Q: What does GGA-PBEsol give for CaNi2Si (P63/mmc) (remark: not checked against measurements)?
A: The ballistic conductance per area (across the (0001) plane) is 0.358 ×10¹⁵ S/m², the ballistic conductance per area (across the (10-10) plane) is 0.944 ×10¹⁵ S/m², the ballistic conductance per area (across the (11-20) plane) is 0.924 ×10¹⁵ S/m², the ballistic conductance per area (across the (10-11) plane) is 0.900 ×10¹⁵ S/m² and the ballistic conductance per area (mean over all planes) is 0.779 ×10¹⁵ S/m².

Q: What does ωB97M-V/C-PCM//B3LYP-D4 give for Si-O bond breaking by H2F3⁻ in the water-solvated Si(CH3)3-OSiH3 cluster model of a low-permittivity organosilicate (direct mechanism with no adduct intermediate, 3 additional explicit waters, etchant concentration 1 mol/L) (remark: this method missed its lab check)?
A: The Gibbs energy of the reactant complex relative to the separated reactants (25 °C) is 41.9 kJ/mol, the Gibbs energy of the transition state relative to the separated reactants (Si-F forms, Si-O breaks and 2 H transfers, 25 °C) is 93.4 kJ/mol and the Gibbs energy of the product complex relative to the separated reactants (25 °C) is 35.6 kJ/mol.

Q: What does optB88-vdW//r2SCAN+rVV10 give for the reaction HfCl4 → HfCl3* + Cl* at a full inhibitor layer of ethanol (bound by EtOH → C2H5O* + H*; 5.1 per nm²) on clean (001) surface of C54-type TiSi2 (1.57 nm² supercell) (remark: not checked against measurements; the inhibitors move aside, over an unknown barrier; the slab has a lower form; the top may be a constrained point on the way into the layer)?
A: The transition-state energy (relative to the separated reactants) is 0.18 eV and the shift of the transition-state energy by the inhibitor (inhibited less uninhibited surface, each at its best site) is 3.40 eV.

Q: What does TASK on r2SCAN geometries give for 3C-SiC (F-43m) with Al on 3.7% of the C sites (1.8×10²¹ cm⁻³) (periodic array of neutral dopants, at the undoped r2SCAN lattice, no spin-orbit coupling) (remark: not checked against measurements; the valence band edge is ill-defined)?
A: The calculated mean energy of the second-lowest minority-spin impurity band in the gap (above the valence band edge) is 1.65 eV, the calculated bottom of the second-lowest minority-spin impurity band in the gap (above the valence band edge) is 1.32 eV, the calculated top of the second-lowest minority-spin impurity band in the gap (above the valence band edge) is 2.01 eV, the filling of the second-lowest minority-spin impurity band in the gap is 53 %, the share on Al of the second-lowest minority-spin impurity band in the gap is 20 % and the share on Al's neighbors of the second-lowest minority-spin impurity band in the gap is 31 %.

Task: estimate the r2SCAN on r2SCAN+rVV10 geometries result for one H2O molecule in a-C:H with 36 at.% H (modeled as C96H54) (in the bottleneck ring (24 C) of one supercell, centered 1.65 Å from the nearest atom of the undistorted network, nearest contact 1.77 Å (H–C)) (remark: not checked against measurements; the glass is a bond-switching model; for the intact gas, which may also react with the glass).
Answer: barrier to permeation (highest point of the easiest path through the glass, relative to the free gas) 0.78 eV and barrier to diffusion (highest point of the easiest path through the glass, relative to the lowest site) 1.15 eV

Task: estimate the ωB97M-V/SMD//B3LYP-D4 with no outer waters result for the aqueous conversion of [Hf(NO3)(OH)3(H2O)3] (capped octahedral, singlet, ligand bound by 1 O) to [Hf(NO3)(OH)3(H2O)] (octahedral, singlet, ligand bound by 2 O) (balanced by liquid water; ligand, in any protonation state: nitrate) (remark: not checked against measurements).
Answer: standard Gibbs energy change at 25 °C -16.5 kJ/mol

Q: What does unimolecular rate theory on ωB97M(2)//PBE0-D3(BJ) give for gaseous MoOCl3 (10 Pa in 100 Pa of N2) (remark: the same calculation in ωB97M-V missed its lab check on main-group rates; faster routes may be missing)?
A: The log10 of an upper bound on the total one-step unimolecular decomposition rate in s⁻¹ (100 °C) is -30.6, the log10 of an upper bound on the total one-step unimolecular decomposition rate in s⁻¹ (200 °C) is -19.8, the log10 of an upper bound on the total one-step unimolecular decomposition rate in s⁻¹ (300 °C) is -13.9, the log10 of an upper bound on the total one-step unimolecular decomposition rate in s⁻¹ (400 °C) is -9.8 and the temperature at which an upper bound on the total one-step unimolecular decomposition rate reaches 0.01 s⁻¹ is 775 °C.

Q: What does r2SCAN meta-GGA give for an In atom (bonded to 6 O; 2.91 Å from the defect) at interstitial H (charge +1; as a hydroxyl; nearest metals In at 2.5 Å, In at 2.6 Å, In at 2.8 Å, In at 2.9 Å and In at 2.9 Å) in a-In-Ga-O (cation ratio In:Ga = 3:1) (remark: not checked against measurements; a learned potential made the glass; without the cell's charged background, about 0.2 eV higher per unit of positive charge; with the core hole its sign may differ)?
A: The initial-state In 1s binding-energy shift (relative to its element's mean in the defect-free film) is -0.09 eV and the initial-state In 1s binding-energy shift (relative to the same atom without the defect) is 0.40 eV.

Task: estimate the B2GP-PLYP-D3(BJ)//ωB97X-D3(BJ) result for dissociative electron ionisation of an isolated MoOF2 molecule into MoOF⁺, atomic fluorine and 2 outgoing electrons (remark: not checked against measurements).
Answer: thermochemical threshold energy at 0 K 13.96 eV

Task: estimate the PBE0-D3(BJ)//ωB97X-D3(BJ) result for the gas-phase ion-pair formation e⁻ + WHF4 → WF4⁺ + H⁻ + e⁻ (remark: not checked against measurements).
Answer: thermochemical threshold energy at 0 K 10.59 eV

Task: estimate the r2SCAN meta-GGA result for a free-standing (110) slab, 0.95 nm thick, of iridium (Fm-3m) (7 monolayers) (remark: this method missed its lab check on elements' work functions).
Answer: work function 5.05 eV

Q: What does LC-ωPBE-D3(BJ)/SMD//B3LYP-D4 give for the conversion of HCl + Ta(O)(OH)2(NHTa(O)(OH)2) to Ta(O)(OH)2(NH2) + Ta(O)Cl(OH)2 in water (un-ionized molecules at 1 M in pure water, without explicit solvation) (remark: checked against only a few measurements)?
A: The Gibbs energy of reaction at 25 °C is -59.4 kJ/mol.

Task: estimate the r2SCAN ΔSCF on r2SCAN+rVV10 geometries result for a surface Ni atom (bonded to H and 4 Si, and to Si of the adsorbate; 0.1 Å above the adsorbate-free surface's top heavy atom) beside reacted SiH3Cl (split into SiH3 (on Ni and Si) and Cl (on Si)) on pristine NiSi(010) in the Pnma setting with b as the smallest lattice parameter (surface coverage 0.89 nm⁻²) (remark: its lab check passed, but had no case like this; the thin slab distorts; the surface is metastable, as it has a lower form; other products may be lower).
Answer: core-level Ni 2p3/2 binding-energy shift (relative to the substrate's own line) -0.47 eV, initial-state part of the Ni 2p3/2 shift (relative to the substrate's own line) -0.46 eV and final-state (screening) part of the Ni 2p3/2 shift (relative to the substrate's own line) -0.01 eV

Q: What does PBEsol on rescaled r2SCAN geometries give for a free-standing (111) slab, 3.07 nm thick, of cobalt disilicide (Fm-3m) (slab of 30 atomic layers cleaved to leave Si 0.77 Å above the underlying Co plane on each face, upper face carrying an ordered array of 8.2 N adatoms per nm²) (remark: not checked against measurements)?
A: The adsorption energy per N atom (against ½ N2, negative if bound, without zero-point energy) is 1.02 eV.

Task: estimate the ωB97M-V/SMD//B3LYP-D4 with no outer waters result for aqueous [ZnF2(H2O)4] (octahedral, singlet).
Answer: Wiberg bond order from Zn to F 0.16 and Wiberg bond order from Zn to water 0.09

Task: estimate the r2SCAN meta-GGA result for Ti at the symmetric tilt GB in hcp Ru with boundary plane (10-11) and tilt axis [1-210] (areal solute density 1.52 atoms/nm²) (remark: this method missed its lab check).
Answer: segregation energy from its most stable site in bulk Ru (negative if bound) (most stable site) -0.25 eV

Q: What does ωB97M-V//ωB97X-D3(BJ) give for the gas-phase oxidative addition IrCp + SiH4 → IrH(SiH3)Cp (remark: this method missed its lab check on transition metals' reaction enthalpies; strong spin-orbit coupling is left out)?
A: The reaction enthalpy at 298 K is -294.1 kJ/mol, the Gibbs energy of reaction at 100 °C and 1 bar is -235.7 kJ/mol, the Gibbs energy of reaction at 200 °C and 1 bar is -219.9 kJ/mol, the Gibbs energy of reaction at 300 °C and 1 bar is -204.2 kJ/mol and the Gibbs energy of reaction at 400 °C and 1 bar is -188.7 kJ/mol.

Task: estimate the r2SCAN+rVV10 result for a free-standing (01-12)-cut membrane of corundum-structured Ga2O3 (R-3c) comprising 8 cationic layers (Miller indices referred to a 5.0 × 5.0 × 13.4 Å cell, 1 H2O adsorbed per 27 Å² surface cell on each side) (remark: not checked against measurements; sensitive to the arrangement of H; the k-mesh can miss a band edge).
Answer: ionisation energy (mean of both faces) 6.74 eV, electron affinity (mean of both faces) 3.56 eV and calculated band gap (counting any surface states) 3.18 eV

Q: What does r2SCAN+rVV10 give for a free-standing (110) film of 8 cation layers cut from polar orthorhombic (Pca21) Hf0.5Zr0.5O2 (polar axis c, Hf and Zr in alternate planes, with 3 × (O replaced by 2 F) on each face per 37 Å² cell) (remark: not checked against measurements; it may have no barrier to the lower form; only metastable)?
A: The mean bond length in cation layer 1 (counted from the surface, mean of both faces) is 2.053 Å, the mean bond length in cation layer 2 (counted from the surface, mean of both faces) is 2.137 Å, the mean bond length in cation layer 3 (counted from the surface, mean of both faces) is 2.139 Å and the mean bond length in cation layer 4 (counted from the surface, mean of both faces) is 2.130 Å.

Q: What does harmonic transition-state theory on RPBE//rev-vdW-DF2 give for the reaction cyclo[CH2CHCHCHCHCH]* → C6H6* + H* on N/Ti-terminated TiN(100)?
A: The log10 of the forward rate constant in s⁻¹ (200 °C) is 9.0, the log10 of the forward rate constant in s⁻¹ (300 °C) is 9.8, the log10 of the forward rate constant in s⁻¹ (400 °C) is 10.4 and the log10 of the backward rate constant in s⁻¹ (300 °C, per site at unit coverages) is 6.7.

Q: What does LDA on r2SCAN+rVV10 geometries give for a free-standing ZrO2 slab (parent phase: polar orthorhombic Pca21, orientation: (110), cation layers: 8) (polar axis along c, 1 O replaced by NH on each surface per 37 Å² cell) (remark: not checked against measurements)?
A: The surface energy (mean of both faces, relative to the crystal and free NH3 and H2O at 0 K) is 2.18 J/m², the energy relative to the bulk monoclinic (P21/c) phase and free NH3 and H2O at 0 K is 673.0 meV per cation, the energy of the crystal that it was cut from relative to the bulk monoclinic (P21/c) phase is 40.1 meV per cation and the energy change from the bare film (per O replaced by NH, taking up NH3 and giving off H2O, negative if favorable) is 1.068 eV.

Q: What does PBE0-D3(BJ)//ωB97X-D3(BJ) give for the gas-phase dissociation HNEt2 → CH3CH2NHCH2 + CH3 (parent molecule: diethylamine) (remark: not checked against measurements)?
A: The bond dissociation energy at 0 K is 3.35 eV.

Task: estimate the r2SCAN+rVV10 with HSE06 band edges + a hydrogenic model with r2SCAN's band mass result for an Y substitutional on Ge (Y_Ge) in orthorhombic germanium monoselenide (remark: this method missed its lab check).
Answer: transition level above valence band (+1/0) 1.35 eV and transition level below conduction band (+1/0) 0.01 eV

Task: estimate the HSE06 (partly with r2SCAN force constants) + T-matrix and Boltzmann transport result for a Se substitutional on O (Se_O) in zinc(II) oxide (neutral, defect concentration 1 × 10²⁰ cm⁻³) (remark: the same calculation in r2SCAN missed its lab check; the longest shear waves are probably too slow).
Answer: mean phonon-defect scattering rate from the force-constant change alone (0.5 THz) 0.011 ns⁻¹ and mean phonon-defect scattering rate from the force-constant change alone (1 THz) 0.20 ns⁻¹

Task: estimate the optB88-vdW//rev-vdW-DF2 result for CNH2* → CNH* + H* on Co(0001) (remark: the same calculation in rev-vdW-DF2 missed its lab check).
Answer: activation barrier from the adsorbed reactant 1.25 eV

Q: What does rev-vdW-DF2 give for Al(CH3)2ClI/Al3Sc(111) with mixed Al/Sc termination (remark: some starts fell apart, so it may be short-lived)?
A: The shortest bond from adsorbate Cl to surface Sc is 2.61 Å, the shortest bond from adsorbate I to surface Sc is 3.05 Å, the longest Al-C bond length within the adsorbate is 1.96 Å, the Al-Cl bond length within the adsorbate is 2.28 Å and the Al-I bond length within the adsorbate is 2.83 Å.

Q: What does r2SCAN+rVV10 give for wurtzite Al0.75Sc0.25N with Zr on 18.8% of the cation sites and compensating vacancies on 6.25% of the cation sites (stress-free, one quasi-random Al24Sc12Zr9N48 cell)?
A: The mean Bader charge of Al is 2.49 e, the mean Bader charge of Zr is 2.32 e, the mean Bader charge of Sc is 1.89 e and the mean Bader charge of N is -2.16 e.

Task: estimate the HSE06 on r2SCAN geometries result for a Zn atom (bonded to 4 O; 2.36 Å from the defect) at interstitial H (charge -1; as a hydroxyl; nearest metals Zn at 2.4 Å, Zn at 2.5 Å, In at 2.6 Å, In at 2.6 Å and In at 3.1 Å) in amorphous indium gallium zinc oxide with an atomic ratio of In:Ga:Zn = 5:1:6 (remark: such values missed their lab check; a learned potential made the glass; it may ionize in a larger cell; metals trap two of the electrons, and in HSE06 such forms are almost never as stable as charge +1; includes a lasting rearrangement of the glass).
Answer: quadrupole coupling C_Q of ⁶⁷Zn -28.8 MHz

Q: What does rev-vdW-DF2 give for SiH3OH on the (321) surface of molybdenum (remark: this method missed its lab check on binding energies; some starts fell apart, so it may be short-lived)?
A: The harmonic free energy of adsorption at 10 Pa (200 °C) is -1.08 eV, the harmonic free energy of adsorption at 10 Pa (300 °C) is -0.80 eV and the harmonic free energy of adsorption at 10 Pa (400 °C) is -0.53 eV.

Q: What does PBE0-D3(BJ)//ωB97X-D3(BJ) give for the gas-phase ion-pair formation e⁻ + SiMe2(OH) → SiMe(OH)⁺ + CH3⁻ + e⁻ (remark: not checked against measurements)?
A: The thermochemical threshold energy at 0 K is 10.44 eV.

Task: estimate the r2SCAN with spin–orbit coupling + Boltzmann transport with a constant mean free path result for hcp rhenium (relaxed using the r2SCAN functional) (remark: the same calculation in r2SCAN missed its lab check; the lattice has imaginary phonons at 295 K in one or more functionals).
Answer: ordinary weak-field Hall coefficient at 295 K (negative if electron-like) (field along a) 1.47 ×10⁻¹⁰ m³/C, ordinary weak-field Hall coefficient at 295 K (negative if electron-like) (field along c) 1.56 ×10⁻¹⁰ m³/C and ordinary weak-field Hall coefficient at 295 K (negative if electron-like) (averaged over directions) 1.50 ×10⁻¹⁰ m³/C

Q: What does ωB97M-V//ωB97X-D3(BJ) give for the gas-phase dissociation Rh(O)H2⁻ → Rh(O)H⁻ + H (remark: not checked against measurements; a ground state's spin is unsure)?
A: The dissociation energy at 0 K is 2.79 eV.